DFT results

clean (0001) facet of Ru, reaction HfCp(NMe2)3 → Hf(C5H5)(NMe2)2* + NMe2* (HfCp(NMe2)3 = (cyclopentadienyl)tris(dimethylamido)hafnium) at a full inhibitor layer of (dimethylamino)trimethylsilane (bound by SiMe3(NMe2) → SiC5H14N* + ½ H2; 1.9 per nm²), lateral cell area 1.57 nm², under 10 Pa of gas by transition-state theory on rev-vdW-DF2//r2SCAN+rVV10 (remark: not checked against measurements; from a constrained structure, not a true saddle; the inhibitors move aside, over an unknown barrier; with estimated vibrations) → log10 of the forward rate constant from the adsorbed state (s⁻¹) at 250 °C -12.8